When NaAgSe [Cmcm, #63] is calculated with HSE06 hybrid DFT, the magnetization M is 0.00 μ_B/atom.
We ran r2SCAN meta-GGA on Sr2In [Pnma, #62] and found that its solar absorptance of a flat surface is 47 %, its localized surface plasmon resonance quality factor −ε_1/ε_2 at 633 nm is 0.20, its reflectance at 633 nm is 54 %, its visible light transmittance of a film 10 nm thick is 35 %, its difference in reflectivity between polarization directions at a wavelength of 633 nm is 17 points and its ω_p,mid/ω_p,max (principal values) is 0.69.